Calculated properties

amorphous Si9Te62Se29
functional: r2SCAN+rVV10
remark: a learned potential made the glass; this method failed its lab check; its conductivities tend to be low
κAF(600 K): 0.130 W/(m K)

amorphous In71Ga23Sn6 oxide
functional: r2SCAN+rVV10
remark: a learned potential made the glass; this method failed its lab check; its conductivities tend to be low
κAF(100 K): 0.449 W/(m K)
κAF(150 K): 0.587 W/(m K)
κAF(200 K): 0.681 W/(m K)
κAF(250 K): 0.746 W/(m K)
κAF(400 K): 0.844 W/(m K)
κAF(500 K): 0.873 W/(m K)

a-(HfO2)0.701(La2O3)0.299
functional: r2SCAN+rVV10
remark: a learned potential made the glass; this method failed its lab check; its conductivities tend to be low
κAF(600 K): 0.854 W/(m K)

amorphous Al39Ta36Ti25 oxide
functional: r2SCAN+rVV10
remark: a learned potential made the glass; this method failed its lab check; its conductivities tend to be low
κAF(600 K): 1.08 W/(m K)

a-(HfO2)0.648(La2O3)0.117(SiO2)0.235
functional: r2SCAN+rVV10
remark: a learned potential made the glass; this method failed its lab check; its conductivities tend to be low
κAF(100 K): 0.366 W/(m K)
κAF(150 K): 0.498 W/(m K)
κAF(200 K): 0.595 W/(m K)
κAF(250 K): 0.665 W/(m K)
κAF(400 K): 0.778 W/(m K)
κAF(500 K): 0.814 W/(m K)

a-Si18B18C64 (at.%, 2.051 g/cm3)
functional: r2SCAN+rVV10
remark: a learned potential made the glass; this method failed its lab check; its conductivities tend to be low
κAF(600 K): 1.43 W/(m K)

a-Ge50Te15S35
functional: r2SCAN+rVV10
remark: a learned potential made the glass; this method failed its lab check; its conductivities tend to be low
κAF(100 K): 0.179 W/(m K)
κAF(150 K): 0.196 W/(m K)
κAF(200 K): 0.203 W/(m K)
κAF(250 K): 0.207 W/(m K)
κAF(400 K): 0.211 W/(m K)
κAF(500 K): 0.213 W/(m K)

amorphous Ge22Sb14Sn5Se59
functional: r2SCAN+rVV10
remark: a learned potential made the glass; this method failed its lab check; its conductivities tend to be low
κAF(100 K): 0.142 W/(m K)
κAF(150 K): 0.151 W/(m K)
κAF(200 K): 0.154 W/(m K)
κAF(250 K): 0.156 W/(m K)
κAF(400 K): 0.158 W/(m K)
κAF(500 K): 0.159 W/(m K)

a-(TiO2)0.88(SrO)0.12
functional: r2SCAN+rVV10
remark: a learned potential made the glass; this method failed its lab check; its conductivities tend to be low
κAF(100 K): 0.503 W/(m K)
κAF(150 K): 0.734 W/(m K)
κAF(200 K): 0.903 W/(m K)
κAF(250 K): 1.02 W/(m K)
κAF(400 K): 1.22 W/(m K)
κAF(500 K): 1.28 W/(m K)

a-(La2O3)0.418(HfO2)0.44(ZrO2)0.071(TeO2)0.071
functional: r2SCAN+rVV10
remark: a learned potential made the glass; this method failed its lab check; its conductivities tend to be low
κAF(100 K): 0.407 W/(m K)
κAF(150 K): 0.537 W/(m K)
κAF(200 K): 0.625 W/(m K)
κAF(250 K): 0.685 W/(m K)
κAF(400 K): 0.772 W/(m K)
κAF(500 K): 0.797 W/(m K)

a-As30Te26Se20S24
functional: r2SCAN+rVV10
remark: a learned potential made the glass; this method failed its lab check; its conductivities tend to be low
κAF(100 K): 0.129 W/(m K)
κAF(150 K): 0.135 W/(m K)
κAF(200 K): 0.138 W/(m K)
κAF(250 K): 0.139 W/(m K)
κAF(400 K): 0.141 W/(m K)
κAF(500 K): 0.142 W/(m K)

a-Ge22Te5Se66S7
functional: r2SCAN+rVV10
remark: a learned potential made the glass; this method failed its lab check; its conductivities tend to be low
κAF(600 K): 0.134 W/(m K)

a-Ge49Te33Se18
functional: r2SCAN+rVV10
remark: a learned potential made the glass; this method failed its lab check; its conductivities tend to be low
κAF(100 K): 0.166 W/(m K)
κAF(150 K): 0.175 W/(m K)
κAF(200 K): 0.179 W/(m K)
κAF(250 K): 0.180 W/(m K)
κAF(400 K): 0.182 W/(m K)
κAF(500 K): 0.183 W/(m K)

amorphous Al54B25Si16Sr5 oxide
functional: r2SCAN+rVV10
remark: a learned potential made the glass; this method failed its lab check; its conductivities tend to be low
κAF(600 K): 1.13 W/(m K)

amorphous Zr53La26Ti12Si9 oxide
functional: r2SCAN+rVV10
remark: a learned potential made the glass; this method failed its lab check; its conductivities tend to be low
κAF(100 K): 0.428 W/(m K)
κAF(150 K): 0.597 W/(m K)
κAF(200 K): 0.718 W/(m K)
κAF(250 K): 0.803 W/(m K)
κAF(400 K): 0.934 W/(m K)
κAF(500 K): 0.974 W/(m K)

a-(In2O3)0.699(SnO2)0.23(Ga2O3)0.071
functional: r2SCAN+rVV10
remark: a learned potential made the glass; this method failed its lab check; its conductivities tend to be low
κAF(100 K): 0.449 W/(m K)
κAF(150 K): 0.591 W/(m K)
κAF(200 K): 0.689 W/(m K)
κAF(250 K): 0.756 W/(m K)
κAF(400 K): 0.856 W/(m K)
κAF(500 K): 0.886 W/(m K)